Simulation summary

* LaLi6As3 (space group #157): HSE06 calculated bandgap energy 1.19 eV
* IrInCoS4 (space group #11): r²SCAN+rVV10 average volume per atom 20.2 A^3/atom
* PdTi2Hf2 (space group #139): r2SCAN mass per unit volume 10.01 g/cc, ΔE vs. competing phases 39 meV per atom, cohesive energy (E_coh) 5.51 eV atom⁻¹, DOS at EF 0.88 per eV per atom
* TiSrSi4N7 (space group #186): r2SCAN bulk modulus K 202 GPa
* TiCo2Si (space group #225): r2SCAN average volume per atom 11.7 A^3/atom
* SnAgTe2 (space group #59): r²SCAN+rVV10 modulus of elasticity in shear 25 GPa, Young's modulus 66 GPa
* AlCo5 (space group #65): r2SCAN modulus of elasticity in shear 106 GPa, Young's modulus 267 GPa
* SiTe2 (space group P-3m1): vdW-DF-cx average volume per atom 26.8 A^3/atom
* MnLiAs (space group #216), (3 3 1) surface plane: r²SCAN+rVV10 E_surf 0.90 J/m^2
* SnMn6 (space group #12): r2SCAN max. atomic moment 3.86 μ_B, spontaneous magnetization 0.00 T, magnitude of the spin polarisation P at the Fermi energy 0.00 %, energy of the lowest non-ferromagnetic order relative to the ferromagnetic state -146 meV per magnetic atom
* Sn4Fe3V3 (space group #160): r2SCAN (remark: the magnetic order is undecided) magnetic moment 0.00 Bohr magnetons per atom
* CoW2TiB3 (space group #63), (0 4 1) surface plane, spin polarisation off: r2SCAN E_surf 3.64 J/m^2